[RPBE//rev-vdW-DF2] reaction Si3H8* → SiH3SiH2SiH2* + H* on Si-terminated tetragonal MoSi2(112) precovered with 3.6 (Cp) per nm², lateral cell area: 1.65 nm² (remark: the layer rearranges into a higher form than its reference, and a lower one may exist; the search may have missed a lower arrangement of the layer): reverse activation barrier from the separately adsorbed products = 1.15 eV, energy of the transition state relative to the gas-phase reactant = 2.10 eV
[PBE0-D3(BJ)/SMD//B3LYP-D4] Si-Si bond-breaking attack of OH⁻(aq) on the SiH(SiH₃)F-SiH₃ cluster model of silicon, with 3 extra explicit water molecules and 1 M etchant, via an associative route (remark: this method missed its lab check; the change with temperature is unreliable): log10 of the Eyring rate per bond in s⁻¹ (80 °C, 1 mol/L of etchant) = 6.6
[HISS] BN (No. 216), substitutional zinc impurity at the boron site, spin magnetic moments of 2 and 1 μB in charge states +1 and 0, respectively (remark: this method missed its lab check): transition level above valence band (+1/0) = 0.25 eV, transition level below conduction band (+1/0) = 6.40 eV
[CCSD(T)//ωB97X-D3(BJ)] protolytic elimination of HF from MoF₅ + CH₃OH to form Mo(CH₃O)F₄ in the gas phase (remark: the same calculation in ωB97M-V missed its lab check on transition metals' reaction enthalpies): reaction enthalpy at 298 K = -41.1 kJ/mol
[DD-r2SCAN] alpha-Ge, interstitial lithium neighboring indium on a lattice site, most favourable atomic arrangement for each defect charge: lowest principal value of the elastic dipole (positive if it expands the crystal) (charge 0) = 7.5 eV, middle principal value of the elastic dipole (positive if it expands the crystal) (charge 0) = 7.5 eV, highest principal value of the elastic dipole (positive if it expands the crystal) (charge 0) = 9.6 eV
[DFT-r2SCAN] amorphous Ga-Zn mixed oxide with a molar Ga-to-Zn ratio of 1:1, O atom (bonded to 2 Ga and 1 Zn at 1.84 to 1.97 Å), non-defective cell, melt-quench realization 7 (remark: such values missed their lab check; a learned potential made the glass): quadrupole coupling C_Q of ¹⁷O = 4.54 MHz, field-gradient asymmetry η = 0.57
[PBE0-D3(BJ) on r2SCAN+rVV10 geometries] amorphous Zr2Al2O7, one Ne atom (remark: not checked against measurements; a learned potential made the glass; in some cells counted from a lower form of the glass): barrier to permeation (highest point of the easiest path through the glass, relative to the free gas, median over 5 cells) = 2.97 eV, barrier to diffusion (highest point of the easiest path through the glass, relative to the lowest site, median over 5 cells) = 2.29 eV
[harmonic transition-state theory on rev-vdW-DF2] reaction Ir(EtCp)(cod)* + O* → Ir(cod)* + cyclo[C(CH2CH3)(O)CHCHCHCH]* on Ir(211), cod: 1,5-cyclooctadiene (remark: this method missed its lab check on barriers; the saddle is only one stage's, and another may be higher; the barrier may be far too high, as the path may not begin at the reactant's lowest pose; DFT didn't follow the whole path): log10 of the backward rate constant in s⁻¹ (300 °C, per site at unit coverages) = -11.3
[DFT-r2SCAN] amorphous In-Ga-Zn-O (In:Ga:Zn = 3:2:1), O atom (bonded to 2 Ga and 1 Zn; 3.09 Å from the defect) at an O vacancy (charge +2; the missing O was bonded to 1 In and 2 Ga; nearest metals In at 1.9 Å, Ga at 2.2 Å, Ga at 2.7 Å, Ga at 3.4 Å and Ga at 3.5 Å) (remark: such values missed their lab check; a learned potential made the glass; includes a lasting rearrangement of the glass): quadrupole coupling C_Q of ¹⁷O = 5.06 MHz, field-gradient asymmetry η = 0.43
[HSE06 ΔSCF on r2SCAN geometries] amorphous In-Ga-Zn-O (In:Ga:Zn = 3:1:1), metal atom (of those within 4 Å) whose 1s level changes most at interstitial H (charge +1) (remark: not checked against measurements; a learned potential made the glass; some sites include a lasting rearrangement of the glass): scatter (1σ) of the core-level Zn 2p binding-energy shift (over 6 sites where that is Zn) = 0.11 eV
[DFT-r2SCAN] In segregant at the N-terminated Mo(110)/TiN(111) coincidence interface, solute coverage 1 atom per 0.98 nm², 14:13 coincidence cell, 0.8° rotation, TiN strained 0.2% and -2.7% (remark: not checked against measurements; an idealized interface, with no sites tried inside the TiN; the fracture surfaces are metastable): free-surface segregation energy from a substitutional site in bulk Mo (negative if bound) (solute on the Mo fracture surface) = -2.61 eV
[DFT-r2SCAN] S/Mo(100) at a coverage of 10.1 atoms/nm², recoil ejection of Mo from the surface, θ = 0° kick along the outward normal to Mo, anchored by 9 Mo-Mo and 4 Mo-S bonds, 1.56 Å below the highest atom, 0.79 nm² cell, 0 K (remark: this method missed its lab check on differences between elements' cohesive energies): frozen-atom removal energy (to take neutral Mo far away with every atom frozen) = 7.30 eV
[PBEsol on HSE06 geometries] beta-Ga₂O₃, substitutional magnesium impurity at the gallium site neighboring a substitutional iron impurity at the gallium site, charge +1, spin 3/2, on the Ga site with 6 O at a mean 2.00 Å and the Ga site with 6 O at a mean 2.00 Å, about C1 symmetry, nucleus: O with 1 Fe at 1.75 Å, 1 Ga at 1.92 Å and 1 Mg at 2.17 Å, 1.75 Å from the atom with the most spin (remark: the ground state is unsure): isotropic ¹⁷O hyperfine coupling a = -6.32 MHz, axial ¹⁷O hyperfine coupling b (A∥ = a + 2b) = 8.57 MHz, quadrupole coupling eQVzz/h of ¹⁷O = -5.21 MHz, net spin on the atom (in its Voronoi cell) = 0.268 electrons
[r2SCAN+rVV10] fluorinated m-HfO₂(1̄11) with 18.3 F/nm², ligand transfer F* + SiHCl(CH3)2 → H* + SiFCl(CH3)2, which hands H to a top Hf atom (originally bonded to 5 F and 3 O), A = 1.31 nm² per surface cell (remark: the starting site has a lower form; the surface is metastable, as it has a lower form): zero-point correction to the activation barrier (from the adsorbed state) = 0.01 eV, zero-point correction to the transition-state energy (relative to the separated reactants) = 0.06 eV, zero-point correction to the adsorption energy before reaction = 0.04 eV
[a mean-field microkinetic model on optB88-vdW//rev-vdW-DF2 (worse than guessing on published processes)] thermal ALD of Cu from [Cu(MeNC(Me)NMe)]2 and H₂O (precursor first) on Cu(111), doses: 10 Pa for 2 s then 100 Pa for 10 s, with 5 s purges, Me-amd: N,N'-dimethylacetamidinate (remark: this model missed its lab check; the precursor already loosens a ligand as it lands; the model has no sink for the precursor's carbon, so any that stays limits growth; unlimited, CVD-like growth from an endless supply of gas, with solid CuO favoured; not yet steady): net Cu growth per cycle (100 °C) = 0.33 atoms/nm²
[r2SCAN+rVV10] Si(110) surface with all other sites capped by H, band of the Si-Cl stretch of Cl bonded to Si (mixed with the motion of the slab's own bonds; one mode per cell) at the reacting site after the step GaCl3(g) → GaCl2* + Cl* (at two bonded surface atoms (bare Si and bare Si)), A_cell = 1.3 nm² (remark: the product may have lower forms): mean length of the stretching bonds = 2.090 Å, Cartesian force constant between the bond's two atoms (along the bond) = 12.6 eV/Å²
[r2SCAN+rVV10//rev-vdW-DF2] reaction Al(N(CH3)2)(dmap)* → Al(dmap)* + N(CH3)2* on Al-terminated NiAl(100), dmap: 1-dimethylamino-2-propoxide (remark: this method puts whole depositions too far uphill): reaction energy (each species adsorbed separately) = -0.09 eV
[HSE06 ΔSCF on r2SCAN geometries] amorphous In-Ga-Zn oxide (In:Ga:Zn = 1:4:1), O atom (neighbours Ga at 1.93 Å (which has 3 O), Ga at 1.93 Å (4 O), Zn at 1.96 Å (4 O), In at 2.53 Å (6 O); 2.78 Å from the defect) at an O vacancy holding one H (charge +1; as H on metal; the missing O was bonded to 1 In, 2 Ga and 1 Zn; nearest metals Ga at 1.8 Å, In at 2.3 Å, Ga at 2.8 Å, Zn at 2.9 Å and Zn at 3.2 Å) (remark: not checked against measurements; a learned potential made the glass; without the cell's charged background, about 0.2 eV higher per unit of positive charge): core-level O 1s binding-energy shift (relative to its element's mean in the defect-free film) = 0.79 eV
[PBEsol on r2SCAN+rVV10 geometries] antipolar Pbca ZrO₂ (100) slab in vacuum (6 cation layers), indices in the a, b, c = 10.1, 5.3, 5.1 Å setting, adsorbate-free (remark: not checked against measurements; it may have no barrier to the lower form; only metastable): surface energy (mean of both faces) = 1.73 J/m², energy relative to the bulk monoclinic (P21/c) phase = 521.5 meV per cation, magnitude of the difference between its faces' vacuum levels = 0.00 eV
[DFT-HSE06] substitutional Y on the Hf site in an a-HfO₂/a-SiO₂ stack between TiN(001) electrodes with an excess of 1.7 O per nm², 2.6 Å from the electrode's outer plane at interface 1 (with the amorphous HfO₂), at a site bonded to 1 N + 6 O, 8.6×10¹³ per cm² (remark: one site in one model; includes a wider rearrangement of the stack; a hybrid's energy for a metal is a doubtful reference; not checked against measurements): formation energy at the electrode's Fermi level (against hcp Y and hcp Hf) = -0.39 eV
[RPBE//rev-vdW-DF2] the reaction SiH3Cl* → SiH2Cl* + H* on Si-terminated NiSi2(111) precovered with 9.5 Cl per nm², 1.15 nm² cell (remark: the surface itself rearranges; the layer rearranges into a higher form than its reference, and a lower one may exist): reverse activation barrier from the separately adsorbed products = 1.07 eV, energy of the transition state relative to the gas-phase reactant = 2.87 eV
[r2SCAN ΔSCF on r2SCAN+rVV10 geometries] clean (0001) surface of hexagonal La₂O₃, surface O atom (bonded to O and 3 La; 1.5 Å below the adsorbate-free surface's top heavy atom) beside reacted XeF2 (split into Xe (on La) and 2 × F (on La)), adsorbate coverage of 0.83 per nm² (remark: its lab check passed, but had no case like this; other products may be lower; a little less sure, as it converged slowly): core-level O 1s binding energy (from the vacuum level of the adsorbate-free surface, calibrated to one measured line) = 536.11 eV
[harmonic transition-state theory on r2SCAN+rVV10//rev-vdW-DF2] N₂H₄* → 2 NH₂* on Cp-precovered Rh(211) (1.7 Cp/nm²), lateral cell area: 1.78 nm² (remark: the same calculation in rev-vdW-DF2 missed its lab check on clean surfaces' barriers; the search may have missed a lower arrangement of the layer; the slab's lower magnetic state isn't used): log10 of the forward rate constant in s⁻¹ (200 °C) = 9.6, log10 of the forward rate constant in s⁻¹ (300 °C) = 10.3, log10 of the forward rate constant in s⁻¹ (400 °C) = 10.8, log10 of the backward rate constant in s⁻¹ (300 °C, per site at unit coverages) = -11.5
[rev-vdW-DF2] elementary step N₂H₄* ⟶ NH₂NH* + H* on a Ru(0001) surface precovered with hexafluoroacetylacetonate at 1.3 nm⁻², 1.59 nm² cell, hfac: hexafluoroacetylacetonate (remark: this method missed its lab check on clean surfaces' barriers; the clean surface's cell may differ in width): energy of the transition state less that on the clean surface, both relative to the gas = -0.42 eV
[G0W0@ωB97X-D3(BJ)//ωB97X-D3(BJ)] gaseous Ni(CO)(CNMe), name: carbonyl(methyl isocyanide)nickel (remark: not checked against measurements): binding energy of occupied level 1 (counted from the highest, with levels of like energy grouped) = 6.4 eV, binding energy of occupied level 2 (counted from the highest, with levels of like energy grouped) = 6.4 eV, binding energy of occupied level 3 (counted from the highest, with levels of like energy grouped) = 7.0 eV, binding energy of occupied level 4 (counted from the highest, with levels of like energy grouped) = 13.2 eV, binding energy of occupied level 5 (counted from the highest, with levels of like energy grouped) = 13.4 eV, binding energy of occupied level 6 (counted from the highest, with levels of like energy grouped) = 15.0 eV
[harmonic transition-state theory on rev-vdW-DF2] reaction Zr(cyclo[C(CH3)CHCCHCH])(CH3O)(MeCp)(CH3)* → Zr(CH3O)(MeCp)(CH3)* + cyclo[C(CH3)CHCCHCH]* on Al-terminated D023-ZrAl3(110) (remark: this method missed its lab check on barriers): log10 of the forward rate constant in s⁻¹ (200 °C) = 9.9, log10 of the forward rate constant in s⁻¹ (300 °C) = 10.7, log10 of the forward rate constant in s⁻¹ (400 °C) = 11.2, log10 of the backward rate constant in s⁻¹ (300 °C, per site at unit coverages) = 8.9
[optB88-vdW on rev-vdW-DF2 geometries] bare rutile SnO₂(110), ordered monolayer of the carboxylic acid C12H22O2 (R-COOH → RCOO* + H*, R = undec-10-enyl, H* on a surface anion), grafting density 3.11 molecules/nm², 2 per simulation cell (remark: not checked against measurements; sensitive to the slab's thickness): reaction energy per molecule (from the uncoated surface and the gas, negative if favourable) = -3.52 eV
[LDA on r2SCAN+rVV10 geometries] polar orthorhombic Hf₀.₅Zr₀.₅O₂(111) thin film (space group Pca2_1) with platinum (111) top and bottom electrodes shorted together, 6 cation planes thick, ordered alloy, fcc Pt strained to fit the film, abrupt single-domain model, polarization counted from cubic fluorite, with W in place of all the outermost cations and 1 O added for each outermost cation at its top interface, at the bottom electrode (remark: the same calculation in r2SCAN+rVV10 missed its lab check; an electrode reconstructed; sensitive to spin; includes any change in the interface's bonding): change in the electron barrier on polarization switching (pointing away from the electrode minus toward it) = -0.03 eV
[r2SCAN on HSE06 geometries] wurtzite GaN (No. 186), native nitrogen interstitial neighboring a substitutional iron impurity at the gallium site, charge 0, spin 2, about Cs symmetry, nucleus: N with 3 Ga at 1.92 to 1.95 Å and 1 Fe at 1.99 Å, 1.99 Å from the atom with the most spin, mean of 2 alike: quadrupole coupling eQVzz/h of ¹⁴N = -0.60 MHz, net spin on the atom (in its Voronoi cell) = 0.131 electrons
[RPBE//rev-vdW-DF2] surface reaction cyclo[CH(SiH₂)CHCHCHCH]* → cyclo[CH(SiH)CHCHCHCH]* + H* over the Si-terminated (110) plane of Mo₅Si₃: activation barrier from the adsorbed reactant = 0.49 eV
[G0W0@ωB97X-D3(BJ)//ωB97X-D3(BJ)] gaseous AlCl2(NHtBu), name: (tert-butylamido)dichloroaluminium (remark: not checked against measurements): binding energy of occupied level 14 (counted from the highest, with levels of like energy grouped) = 16.1 eV, binding energy of occupied level 15 (counted from the highest, with levels of like energy grouped) = 16.5 eV, binding energy of occupied level 16 (counted from the highest, with levels of like energy grouped) = 18.8 eV, binding energy of occupied level 17 (counted from the highest, with levels of like energy grouped) = 22.6 eV, binding energy of occupied level 18 (counted from the highest, with levels of like energy grouped) = 24.4 eV, binding energy of occupied level 19 (counted from the highest, with levels of like energy grouped) = 25.0 eV
[PBEsol on HSE06 geometries] SiO₂ on Si₀.₅Ge₀.₅(001) biaxially strained to the Si lattice constant, interstitial H (charge +1; 0.4 Å into the amorphous SiO2 from the interface; nearest its centre are H at 0.0 Å, Si at 1.5 Å and O at 2.4 Å) in a stack (remark: atoms' shifts narrowly missed their lab check; one small model of the interface; the alloy is an ordered stand-in; includes a wider rearrangement of the stack): initial-state Si 2p binding-energy shift caused by the defect (one atom 3.0 Å from the defect's centre) = 0.87 eV, initial-state Si 2p binding-energy shift caused by the defect (one atom 3.1 Å from the defect's centre) = 1.35 eV, initial-state O 1s binding-energy shift caused by the defect (one atom 3.1 Å from the defect's centre) = 0.28 eV, initial-state Si 2p binding-energy shift caused by the defect (mean over 2 atoms 3.2 Å from the defect's centre) = 0.33 eV, initial-state Si 2p binding-energy shift caused by the defect (one atom 3.4 Å from the defect's centre) = 0.33 eV, initial-state O 1s binding-energy shift caused by the defect (one atom 3.4 Å from the defect's centre) = 0.26 eV